[PBEsol+U] CaO8Sr2V2 in Cm, No. 8 (remark: doubtful: it includes the strain energy of another functional's geometry): enthalpy of mixing ΔH_mix from the C2/m end members Ca3V2O8 and Sr3V2O8 = 5.038 meV/atom